Simulation summary

Sr3InP3 (Pnma) | an optimally tuned hybrid with spin-orbit coupling | calculated band gap Eg 1.66 eV
KAgSe (P4/nmm) | r²SCAN+rVV10 | magnetic moment 0.00 μB/atom
CuMg2InS4 (I-42m) | r2SCAN meta-GGA | volumetric mass density 3.36 g cm⁻³ | formation energy with respect to competing phases 28 meV per atom | crystal binding energy relative to isolated atoms 3.82 eV atom⁻¹
Sb(BF4)F4 (P21/c) | G₀W₀@r²SCAN (with r²SCAN's spin-orbit coupling added) | smallest direct bandgap in single-shot GW (G₀W₀) with spin–orbit effects 9.97 eV | lowest direct bandgap relative to the fundamental bandgap (one-shot GW with spin-orbit interaction) 0.04 eV